Calculated properties

Within r²SCAN, K2PtSe2 in #71 (+0.75% shear strain between [100] and [010]) is found to have an E_strain of 0.096 meV per atom and a shear stress τ of 0.152 GPa. half-Heusler TiIrAs (-1% biaxial strain in the (001) plane) was studied in vdW-DF-C09, where its E_strain equals 2.137 meV per atom and its mean in-plane stress σ_∥ (positive = tensile) equals -2.055 GPa. Within PBEsol, SrAsH in #11 (+0.8% biaxial strain in the (010) plane) is found to have an E_strain of 0.537 meV per atom and a mean in-plane stress σ_∥ (positive = tensile) of 0.537 GPa. Within r²SCAN, HfTiN2S in #107 (+1% biaxial strain in the (001) plane, other dimensions held) is found to have an E_strain of 3.371 meV per atom and a mean in-plane stress σ_∥ (positive = tensile) of 2.905 GPa. FeAlGe in #129 (+6.75% shear strain between [110] and [001]) was studied in PET-OMat-S (machine-learned potential), where its E_strain equals 12.24 meV per atom and its shear stress τ equals 4.091 GPa. Hf3TaO in Pm-3m (+1.5% uniaxial strain along [110]) was studied in PET-OMat-S (machine-learned potential), where its E_strain equals 2.139 meV per atom and its stress along the uniaxial loading direction (positive for tension) equals 2.655 GPa. Within N12, Ga2BN2P in Imm2 (+1% uniaxial strain along [001]) is found to have an E_strain of 0.839 meV per atom and a stress along the uniaxial loading direction (positive for tension) of 2.461 GPa. Within SevenNet-l3i5 (machine-learned potential), InAl4P3As2 in #44 (-3.6% biaxial strain in the (001) plane) is found to have an E_strain of 19.04 meV per atom and a mean in-plane stress σ_∥ (positive = tensile) of -3.760 GPa.